| Crystal | Symmetry | Case | Method | Result |
|---|---|---|---|---|
| α-FeO(OH) | - | (001) surface, terminated by H over half a plane of O, half a plane of O and Fe, from the bulk band edges | HSE06 | VBM depth below vacuum 7.9 eV |
| Ba1 F4 Mo1 O1 | Pbcm | (001) surface, terminated by O over F, from the bulk band edges | HSE06 | CBM depth below vacuum 4.6 eV |